{"compound": "Ga–O bond scission in Ga(OH)2(H2O)–OZn(OH)(H2O)2 (cluster model of In-, Ga-, Zn- or Sn-based oxides like IGZO or ITO) by HF in water", "system": "3 additional explicit waters, etchant concentration 1 mol/L, via initial coordination of the entering group to the metal", "method": "ωB97M-V/SMD//B3LYP-D4", "remark": "this method missed its lab check; includes the metal's uptake of water; the metal may hold too few waters; forms with a further bridge, which can be much lower, were left out", "electronic energy of the reactant complex relative to the isolated reactants [kJ/mol]": -95.9, "TS1 electronic energy relative to the free reactants (Ga-F bond forms) [kJ/mol]": -67.6, "electronic energy of the intermediate (bond intact, new non-water ligand on the metal) relative to separated reactants [kJ/mol]": -92.5, "relative electronic energy of TS2 (Ga-O scission, separated reactants as zero) [kJ/mol]": -63.5, "E_elec(PC) rel. to isolated reactants [kJ/mol]": -82.2}
{"compound": "amorphous InGaZnO4", "system": "Zn atom (bonded to 4 O; 3.55 Å from the defect) at an O vacancy holding one H (charge -1; as H on metal; the missing O was bonded to 2 Ga and 1 Zn; nearest metals In at 2.0 Å, In at 2.1 Å, In at 2.4 Å, Ga at 2.8 Å and Ga at 3.5 Å)", "method": "LAK on r2SCAN geometries", "remark": "such values missed their lab check; a learned potential made the glass; it may ionize in a larger cell; metals trap two of the electrons, and in HSE06 such forms are almost never as stable as charge +1", "⁶⁷Zn C_Q [MHz]": 25.2}
{"compound": "clean Ge(001)-2×1", "system": "band of the wag of SiH2 bonded to Ge and Si (mixed with the twist of SiH2 bonded to Ge and Si; one mode per cell) at the reacting site after the step Si2H6(g) → Si2H5* + H* (at neighbouring atoms of two dimers in one row (bare Ge and bare Ge)), 2.6 nm² cell", "method": "rev-vdW-DF2", "remark": "not checked against measurements; the product may have lower forms", "infrared intensity I⊥ (per cell, field perpendicular to the surface plane) [km/mol]": 15}
{"compound": "fcc Ir Σ9 (114)[1-10] symmetrical tilt grain boundary with F impurity", "system": "area per solute atom of 1.25 nm²", "method": "DFT-PBEsol", "remark": "only its sign in r2SCAN was checked against measurements; the parted cell's thin grains changed as it relaxed", "ΔW_sep per solute atom (Rice-Wang), as-cleaved solute site, negative for embrittlement [eV]": -1.25}
{"compound": "polar o-phase of HfO2 (Pca2₁)", "system": "polar-phase (011) in-plane lattice, ε∥ = -1%, this phase in its lowest-energy epitaxial orientation", "method": "DFT (LDA)", "remark": "not checked against measurements", "calculated E_gap [eV]": 4.39}
{"compound": "an extra Pb atom in amorphous Al2O3", "system": "charge 0, mean over cells' lowest sites", "method": "PBEsol on r2SCAN geometries", "remark": "not checked against measurements; a learned potential made the glass; charge or spin leaves the guest in some cells", "solution energy referenced to bulk Pb [eV]": 3.03, "dissolution energy with respect to a free Pb atom [eV]": -0.31}
{"compound": "chlorine-terminated Si(111) surface", "system": "reaction SiH2(g) + Cl* → SiH2Cl* (insertion in a surface bond) at a surface Si atom, 1.15 nm² supercell", "method": "rev-vdW-DF2//r2SCAN+rVV10", "remark": "not checked against measurements; other bonds change too; the saddle covers only part of the step; the saddle may be that of another motion", "barrier height with respect to an intermediate [eV]": 2.06}
{"compound": "a 3-atom Cu cluster on bare NiSi(010), in the setting Pnma, whose b is the shortest axis", "system": "lowest form found, including any reaction with the surface", "method": "r2SCAN+rVV10", "remark": "this method missed its lab check; it reacts with the surface, and a lower structure may well be missing; the thin slab distorts; the surface is metastable, as it has a lower form", "−E_form per atom of the adsorbed cluster, relative to isolated adatoms (positive = stable) [eV]": 0.05, "E_form per atom (vs. bulk metal) [eV]": -0.17, "binding energy per atom relative to free atoms (positive = bound) [eV]": 4.31}
{"compound": "magnesium-doped HfO2, antipolar orthorhombic phase (Pbca), 3.12% of cation sites doped, 1.56% of oxygen sites vacant as compensation", "system": "cell and ions relaxed to zero stress, single Hf31MgO63 SQS cell", "method": "HSE06 on r2SCAN+rVV10 geometries", "remark": "not checked against measurements", "calculated E_gap (counting any defect levels) [eV]": 5.47}
{"compound": "free pair of neutral sodium and gallium atoms", "system": "lowest electronic state found, relative to the separated-atom limit", "method": "scalar-relativistic MP2", "remark": "not checked against measurements", "interatomic potential energy U(r) at r = 0.45 Å [eV]": 927.7, "interatomic potential energy U(r) at r = 0.5 Å [eV]": 683.3, "interatomic potential energy U(r) at r = 0.6 Å [eV]": 396.6, "interatomic potential energy U(r) at r = 0.7 Å [eV]": 243.8, "interatomic potential energy U(r) at r = 0.8 Å [eV]": 147.3, "interatomic potential energy U(r) at r = 0.9 Å [eV]": 88.88}
{"compound": "amorphous WO3 surface bearing 4.1 OH groups per square nanometer, a model of the native oxide on W metal", "system": "reaction O-[C3H9Si]* + Ru(EtCp)2 → O-Ru(EtCp)* + [C3H9Si]EtCp (Ru(EtCp)2 = bis(ethylcyclopentadienyl)ruthenium) at a full inhibitor layer of (dimethylamino)trimethylsilane (bound by SiMe3(NMe2) + H* → SiC3H9* + C2H7N; 2.7 per nm²), surface cell area 1.46 nm²", "method": "rev-vdW-DF2//r2SCAN+rVV10", "remark": "not checked against measurements; from a constrained structure, not a true saddle; one patch of a glass that a learned potential made", "apparent activation energy relative to the separated reactants [eV]": 4.40, "reaction barrier from the adsorbed state [eV]": 5.01}
{"compound": "bare Mo(110) slab", "system": "surface Mo atom (bonded to 10 Mo, and to Cl of the adsorbate; level with the adsorbate-free surface's top heavy atom; one of 4 alike) beside reacted SiCl2 (split into Si (on Mo) and 2 × Cl (on Mo)), 0.89 nm⁻² coverage", "method": "r2SCAN+rVV10", "remark": "other products may be lower", "smallest bond length d(Mo–Mo) [Å]": 2.65, "length of the longest molybdenum–molybdenum bond [Å]": 3.17, "bond length between surface Mo and adsorbate Cl [Å]": 2.49}
{"compound": "hydroxylated α-Al2O3(1-102), with 4.1 terminal OH and 4.1 bridging OH per nm²", "system": "reaction O-H* + HfCl4 → O-HfCl3* + HCl (first ligand exchange), 1.22 nm² cell", "method": "r2SCAN+rVV10", "zero-point correction to the activation barrier (from an intermediate) [eV]": -0.13, "ZPE(TS) − ZPE(separated reactants) [eV]": -0.06, "zero-point correction to E_ads before reaction [eV]": 0.06, "change in zero-point energy from the separated reactants to the separated products [eV]": -0.10}
{"compound": "one H2 molecule on free-standing monolayer h-BN with a single N vacancy", "system": "the relaxed defect's two sides differ, and one is called the upper, in its physisorption well on the upper side", "method": "RPBE-D3(0) on r2SCAN+rVV10 geometries", "remark": "the molecule can also react with the sheet", "net magnetic moment [μB]": 1}
{"compound": "electron-attachment-induced NH2 loss from gas-phase SnH2(NH2) giving SnH2⁻", "method": "PBE0-D3(BJ)//ωB97X-D3(BJ)", "remark": "not checked against measurements", "0 K thermochemical threshold energy [eV]": 0.87}
{"compound": "SiC", "space_group": "P63mc, hexagonal", "system": "O substituting for C at the (0001) single Shockley-type stacking fault, (4,2) in Zhdanov notation,, 6H stacking, Zhdanov indices ordered towards the Si face, total charge 0 e", "method": "PBEsol on r2SCAN geometries", "remark": "not checked against measurements; a lower structure may be missing", "segregation energy at the site closest to the fault plane (negative = bound) [eV]": -0.274, "ΔE_seg (most favorable site near the fault, negative = segregation favored) [eV]": -0.401}
{"compound": "ScNiGe (scandium nickel germanide)", "space_group": "Pnma, orthorhombic", "system": "r²SCAN meta-GGA geometry, axes labelled c, a, b from longest to shortest", "method": "LAK", "ballistic-limit conductance per cross-sectional area, current crossing the (111) plane [×10¹⁵ S/m²]": 0.509}
{"compound": "amorphous In-Ga-Zn-O (In:Ga:Zn = 1:2:1)", "system": "O atom (bonded to 2 In and 1 Ga; 3.38 Å from the defect) at interstitial H (charge -1; as a hydroxyl; nearest metals Ga at 2.5 Å, Ga at 2.6 Å, Ga at 2.9 Å, Ga at 3.0 Å and Zn at 3.2 Å)", "method": "LAK on r2SCAN geometries", "remark": "such values missed their lab check; a learned potential made the glass; metals trap two of the electrons, and in HSE06 such forms are almost never as stable as charge +1", "electric quadrupole coupling constant C_Q of the O-17 nucleus [MHz]": 4.61}
{"compound": "NbRh", "space_group": "P2/m", "method": "RPBE", "remark": "not checked against measurements; the lattice has imaginary phonons at 295 K in one or more functionals", "spin-summed Fermi surface area [Å⁻²]": 38.8, "⟨vF⟩ [×10⁵ m/s]": 4.41, "density of states at the Fermi level [states/(eV atom)]": 1.05}
{"compound": "gaseous CHClI2", "system": "name: chlorodiiodomethane", "method": "B2GP-PLYP-D3(BJ)//ωB97X-D3(BJ)", "remark": "not checked against measurements", "IP_ad (cation rearranges during geometry optimization) [eV]": 9.09, "vertical electron affinity [eV]": 0.59, "EA (adiabatic, anion made up of loosely associated fragments) [eV]": 1.46}
{"compound": "Pt(111) (clean surface)", "system": "reaction RuCp2 → C10H9Ru* + H* (by C-H scission; RuCp2 = bis(cyclopentadienyl)ruthenium), A = 1.07 nm², P = 10 Pa", "method": "transition-state theory on optB88-vdW//r2SCAN+rVV10", "remark": "r2SCAN+rVV10 missed its lab check on sticking probabilities; a higher saddle may lie on the way; assumes that the H is carried off; crowded by its periodic images; its electronic state is in doubt; the adsorbed molecule has a nearly broken bond; with estimated vibrations", "log10(r_net / s⁻¹) per site at 150 °C, competing reactions neglected": 2.1, "log10(r_net / s⁻¹) per site at 250 °C, competing reactions neglected": 4.0, "log10(r_net / s⁻¹) per site at 350 °C, competing reactions neglected": 4.1, "log10(r_net / s⁻¹) per site at 450 °C, competing reactions neglected": 4.1}
{"compound": "amorphous TiO2 with 4.1 OH/nm²", "system": "reaction O-H* + Hf(NMe2)4 → O-Hf(NMe2)3* + HNMe2 (Hf(NMe2)4 = tetrakis(dimethylamido)hafnium) at a full inhibitor layer of pyridine (bound by pyridine + H* → C5H6N*; 1.4 per nm²), less one molecule per cell,, A = 1.46 nm², P = 10 Pa", "method": "transition-state theory on r2SCAN+rVV10", "remark": "not checked against measurements; from a constrained structure, not a true saddle; one patch of a glass that a learned potential made; with estimated vibrations", "log10(r_net / s⁻¹) per site at 150 °C, competing reactions neglected": 4.1, "log10(r_net / s⁻¹) per site at 250 °C, competing reactions neglected": 4.1, "log10(r_net / s⁻¹) per site at 350 °C, competing reactions neglected": 4.0}
{"compound": "the reaction Ru(C6H6)* → Ru(cyclo[CCHCHCHCHCH])* + H* on Ru(0001)", "method": "rev-vdW-DF2", "remark": "this method puts whole depositions too far uphill", "reaction energy relative to isolated adsorbed species, without coadsorbate interactions [eV]": -0.22}
{"compound": "dissociative attachment of a free electron to WO2F2 (gas phase, products WOF2⁻ and O)", "method": "PBE0-D3(BJ)//ωB97X-D3(BJ)", "remark": "not checked against measurements", "0 K thermochemical threshold energy [eV]": 5.52}
{"compound": "ZrBeSi (zirconium beryllium silicide)", "space_group": "P63/mmc, hexagonal", "system": "cell and coordinates from the r²SCAN meta-GGA", "method": "LAK + Boltzmann transport with a constant mean free path", "remark": "not checked against measurements", "orbital magnetoresistance with the field perpendicular to the current (three-axis average, field × mean free path = 100 T nm) [%]": 9.8, "orbital magnetoresistance with the field perpendicular to the current (three-axis average, field × mean free path = 1000 T nm) [%]": 180, "orbital contribution to the longitudinal magnetoresistance at Bλ = 100 T nm, averaged over x, y and z [%]": 6.4, "orbital contribution to the longitudinal magnetoresistance at Bλ = 1000 T nm, averaged over x, y and z [%]": 66}
{"compound": "amorphous In-Ga-Zn-O (In:Ga:Zn = 2:1:2)", "system": "In atom (neighbours O at 2.10, 2.13, 2.18, 2.34 and 2.46 Å; H at 1.92 Å; nearest metal In at 3.07 Å; 1.92 Å from the defect) at an O vacancy holding two H (charge +2; as one H on metal and a hydroxyl; the missing O was bonded to 2 In and 2 Zn; nearest metals In at 2.2 Å, In at 2.6 Å, Zn at 2.7 Å, Zn at 3.0 Å and In at 3.8 Å)", "method": "LAK ΔSCF on r2SCAN geometries", "remark": "not checked against measurements; a learned potential made the glass; the structure isn't a minimum in HSE06; without the cell's charged background, about 0.2 eV higher per unit of positive charge", "In 3d chemical shift in binding energy, referenced to the average of all In sites in the defect-free film [eV]": 0.22}
{"compound": "aqueous [MnF(H2O)5]²⁺", "system": "octahedral, quintet", "method": "ωB97M-V/SMD//B3LYP-D4 with no outer waters", "Mn charge in Knizia's intrinsic atomic orbital scheme [e]": 1.78, "intrinsic atomic orbital (IAO) partial charge of the F ligand [e]": -0.57, "mean IAO charge of the aqua ligands [e]": 0.16, "net atomic charge of the most positive H from IAO population analysis [e]": 0.462, "Mn spin population": 3.82}
{"compound": "clean Si(001)-2×1, with its top layer of Ge", "system": "reaction SiH2Cl2(g) → SiH2Cl* + Cl* (dissociative adsorption; the two halves go to facing atoms of two dimer rows) at whichever two nearby dimer atoms give the lowest path (bare Ge and bare Ge), 2.36 nm² cell", "method": "r2SCAN+rVV10", "zero-point correction to E_ads before reaction [eV]": 0.01, "difference in zero-point energy between the product and the separated reactants (product minus reactants) [eV]": 0.01}
{"compound": "CHC(O)CO adsorbed on Cu(111)", "method": "optB88-vdW//rev-vdW-DF2", "remark": "the same calculation in rev-vdW-DF2 missed its lab check", "ΔE_form with CH4, H2O and H2 gases as the energy reference [eV]": 6.15}
{"compound": "monoclinic ZrO2", "space_group": "P21/c, monoclinic", "system": "Ni interstitial (Ni_{i}), chemical potentials referenced to the elemental phases", "method": "hybrid DFT (HSE06)", "remark": "a lower state may be missing; a hybrid suits this metal reservoir poorly; not checked against measurements", "formation energy for EF in the middle of the band gap [eV]": 0.80, "favoured charge state with the Fermi energy at the middle of the band gap [e]": 2, "formation energy at the VBM for charge state +3 [eV]": -5.00, "formation energy at the VBM for charge state +2 [eV]": -4.47, "formation energy at the VBM for charge state +1 [eV]": -1.65, "formation energy at the VBM for charge state 0 [eV]": 2.79}
{"compound": "Si-O hydrolysis step in acidic wet etching of SiO2 (modeled by the Si(OH)F2-OSiH3 cluster) with aqueous H3O⁺", "system": "with 3 extra explicit water molecules and 1 M etchant, via an associative route", "method": "LC-ωPBE-D3(BJ)/SMD//B3LYP-D4", "remark": "this method missed its lab check; in ωB97M-V/SMD it lies below a neighboring minimum, so is no barrier from that side; probably too high, as the hydronium must stay beside the bond", "Gibbs free energy change at 25 °C from the isolated reactants to the third transition state (transfer of hydrogen) [kJ/mol]": 68.5}
{"compound": "NiSi2 (nickel silicide)", "space_group": "Fm-3m, cubic", "system": "F interstitial (F_{i})", "method": "LAK + defect scattering theory", "remark": "not checked against measurements; the real crystal may never be dilute in its defects; may not be converged with the cell's size", "specific residual resistivity (dilute limit) [μΩ cm per at.%]": 0.929}